Computed values

[r²SCAN + T-matrix and Boltzmann transport] 4H-SiC, substitutional In on the C site, 4H polytype, hexagonal (h) C site, charge +2, 3 unpaired electrons, no free-carrier scattering, 1e20 defects/cm³, averaged over directions (remark: this method missed its lab check on dopants that give free carriers; the defect's scattering is probably a little low; leaves out scattering by the defect's spin or reorientation): relative decrease in lattice thermal conductivity κ_L at room temperature = 67 %, thermal resistivity increment ΔW (300 K) = 4.6 m K/kW